DFT results

Sn3PdSr (space group I4mm, no. 107) | optB86b-vdW | density of states within about 0.4 eV of the Fermi energy 0.335 states/eV per atom
MgYbGe (space group Pnma, no. 62), neutral H(i), 24-atom host supercell | PBEsol | density of states within about 0.4 eV of the Fermi energy 4.671 states/eV per atom
Rh2SrO6 (space group P-31m, no. 162), Ni(Rh), 1 out of 6 | optB88-vdW | density of states within about 0.4 eV of the Fermi energy 0.685 states/eV per atom | spin polarisation near the Fermi level -4.52 % | total spin magnetic moment of the cell 3.272 μ_B | maximum local spin moment 0.531 μ_B
double perovskite ReCa3O6, Ta(Re), 1 out of 4 | HSE06 (remark: doubtful: the run may have ended in a false, metastable or unconverged electronic or spin state) | density of states within about 0.4 eV of the Fermi energy 0.060 states/eV per atom | spin polarisation near the Fermi level 99.48 %